DFT results

Crystal; System; Method; Remark; Result
clean, unfunctionalized surface of amorphous HfO2; bis(ethylcyclopentadienyl)ruthenium adsorbed, 1.19 nm² cell, gas at 10 Pa; transition-state theory on ωB97M-V//r²SCAN+rVV10; "not checked against measurements; crowded by its periodic images; one patch of a glass that a learned potential made"; log10 of the equilibrium site occupancy (fraction of sites) by the intact molecule at 250 °C, neglecting reactions -0.1
a-SiO2 (4.1 OH/nm²); "bis(ethylcyclopentadienyl)ruthenium adsorbed on a full inhibitor layer of (dimethylamino)dimethyl(3,3,3-trifluoropropyl)silane (bound by SiMe2(C2H4CF3)(NMe2) + H* → SiC5H10F3* + C2H7N; 2.1 per nm²), less one molecule per cell,, 1.45 nm² cell, gas at 10 Pa"; transition-state theory on r²SCAN+rVV10; "not checked against measurements; one patch of a glass that a learned potential made; the slab has a lower form; with estimated vibrations"; log10 of the equilibrium site occupancy (fraction of sites) by the intact molecule at 250 °C, neglecting reactions -4.0
clean Ru(0001); "bis(ethylcyclopentadienyl)ruthenium adsorbed on a full inhibitor layer of benzoic acid (bound by PhCOOH → C7H5O2* + ½ H2; 1.9 per nm²), 1.57 nm² cell, gas at 10 Pa"; transition-state theory on rev-vdW-DF2//r²SCAN+rVV10; "not checked against measurements; with estimated vibrations"; log10 of the equilibrium site occupancy (fraction of sites) by the intact molecule at 250 °C, neglecting reactions -7.1
AlN(0001), with NH2 on three in four of the top Al atoms and NH3 on the rest, carrying the product of N-H* + MoCp2H2 → N-MoH2(C5H5)* + CpH; H2 adsorbed, 1.00 nm² cell, gas at 10 Pa; transition-state theory on HSE06-D3(BJ)//r²SCAN+rVV10; "not checked against measurements; the polar slab has an unscreened field; the precursor's own reaction is doubtful"; log10 of the equilibrium site occupancy (fraction of sites) by the intact molecule at 250 °C, neglecting reactions -7.7
clean W(110); "WOCl4 adsorbed on a full inhibitor layer of aniline (bound by aniline → C6H6N* + ½ H2; 2.7 per nm²), 1.48 nm² cell, gas at 10 Pa"; transition-state theory on optB88-vdW//r²SCAN+rVV10; "not checked against measurements; each molecule is taken to wait as the bound ion; the adsorbed precursor is ionized, so this holds only at about one per cell; with estimated vibrations"; log10 of the equilibrium site occupancy (fraction of sites) by the intact molecule at 400 °C, neglecting reactions -0.2
TiN(111), with a full layer of NH in the places of the next N; tricarbonyl(2,3-dimethylbutadiene)ruthenium adsorbed, 0.93 nm² cell, gas at 10 Pa; transition-state theory on rev-vdW-DF2//r²SCAN+rVV10; not checked against measurements; log10 of the equilibrium site occupancy (fraction of sites) by the intact molecule at 250 °C, neglecting reactions -9.7
bare Cu(100); "tricarbonyl(trimethylenemethane)ruthenium adsorbed on a full inhibitor layer of butanethiol (bound by BuSH → C4H9S* + ½ H2; 5.9 per nm²), less one molecule per cell,, 1.01 nm² cell, gas at 10 Pa"; transition-state theory on r²SCAN+rVV10; "not checked against measurements; the reference layer relaxed to a lower form; with estimated vibrations"; log10 of the equilibrium site occupancy (fraction of sites) by the intact molecule at 250 °C, neglecting reactions -10.3
amorphous Ta2O5 with 4.7 OH per nm² after the reaction O-H* + MoCp2H2 → O-MoH(C5H5)2* + H2; H2 adsorbed, 1.27 nm² cell, gas at 10 Pa; transition-state theory on optB88-vdW//r²SCAN+rVV10; "not checked against measurements; one patch of a glass that a learned potential made; the precursor's own reaction is doubtful; the slab has a lower form"; log10 of the equilibrium site occupancy (fraction of sites) by the intact molecule at 250 °C, neglecting reactions -7.7